DFT results

ReWO₆ (P4/mbm, #127) by GGA-PBEsol => lattice parameter along the a axis 5.335 Å, c lattice constant 7.582 Å, ρ 7.173 g/cc, mean nearest-neighbor separation 1.888 Å
CNH₆F, atomically thin sheet by r²SCAN => lattice parameter along the a axis 4.463 Å, out-of-plane distance between the outermost atoms 2.188 Å
Mn₂La₂GeO₉ (C2/m, #12) by PBE+U => lattice parameter along the a axis 17.17 Å, length of lattice vector b 5.853 Å, c lattice constant 7.548 Å, ∠(a, c) of the conventional cell 111.6 °
NbW2ReS8 (Pmm2) by rev-vdW-DF2 => lattice parameter along the a axis 3.181 Å, length of lattice vector b 12.39 Å, c lattice constant 5.511 Å, ρ 6.909 g/cc, mean nearest-neighbor separation 2.413 Å, shortest Re–neighbor distance in the first coordination shell 2.398 Å
AlFeBi₂O₆ (R3, #146) by r²SCAN (remark: not the ground state) => lattice parameter along the a axis 5.483 Å, c lattice constant 13.64 Å, ρ 8.373 g/cc, mean nearest-neighbor separation 1.989 Å, shortest Al–neighbor distance in the first coordination shell 1.878 Å, longest Al–X distance (X = first-shell neighbor) 1.978 Å
V₂TiHfSi₄ (Pm, #6) by GGA-PBEsol => lattice parameter along the a axis 4.943 Å, length of lattice vector b 3.646 Å, c lattice constant 6.328 Å, ρ 6.415 g/cc, mean nearest-neighbor separation 2.458 Å, ∠(a, c) of the conventional cell 90.62 °
Hf₃S₄Se₂ (P3̄m1, #164), +0.5% biaxial strain in the (0001) plane by PBE+D3(BJ) => lattice parameter along the a axis 3.655 Å, c lattice constant 17.56 Å, ρ 6.715 g/cc, mean nearest-neighbor separation 2.568 Å, shortest Se–neighbor distance in the first coordination shell 2.668 Å, longest Se–X distance (X = first-shell neighbor) 2.668 Å
InSc₄YN₆ (Cm, #8), +1% biaxial strain in the (100) plane by r²SCAN => lattice parameter along the a axis 14.09 Å, length of lattice vector b 3.295 Å, c lattice constant 6.577 Å, ρ 5.225 g/cc, mean nearest-neighbor separation 2.246 Å, shortest N–neighbor distance in the first coordination shell 2.193 Å
HfWSi₂O₈ (Imm2, #44) by r²SCAN => lattice parameter along the a axis 6.223 Å, length of lattice vector b 6.243 Å, c lattice constant 6.033 Å, ρ 7.743 g/cc, mean nearest-neighbor separation 1.797 Å, shortest Hf–neighbor distance in the first coordination shell 1.981 Å
SrZrPd2Bi2 (R3m) by GGA-PBEsol => lattice parameter along the a axis 4.645 Å, c lattice constant 23.91 Å, ρ 9.029 g/cc, mean nearest-neighbor separation 2.759 Å, shortest Pd–neighbor distance in the first coordination shell 2.604 Å, longest Pd–X distance (X = first-shell neighbor) 3.130 Å
MgZnO2 (C2/m) by GGA-PBEsol => lattice parameter along the a axis 5.198 Å, length of lattice vector b 8.995 Å, c lattice constant 5.205 Å, ρ 5.292 g/cc, mean nearest-neighbor separation 2.104 Å, ∠(a, c) of the conventional cell 109.7 °
MnCoNi6 (P4/mmm), -2% uniaxial strain along [001] by GGA-PBEsol => lattice parameter along the a axis 3.513 Å, c lattice constant 6.863 Å, ρ 9.138 g/cc, mean nearest-neighbor separation 2.442 Å, shortest Co–neighbor distance in the first coordination shell 2.428 Å, longest Co–X distance (X = first-shell neighbor) 2.484 Å